First-principles data

NaLiCaBr4 (Cm) by HSE (remark: doubtful: it includes the strain energy of another functional's geometry) → mixing energy relative to Li2CaBr4 and Na2CaBr4 in the C2/m structure 15.85 meV atom⁻¹
fluorite-type platinum dialuminide (Fm-3m), Ir replacing Pt, 1-in-8 replacement by SevenNet-0 (machine-learned potential) → substitution energy E_sub 0.6 eV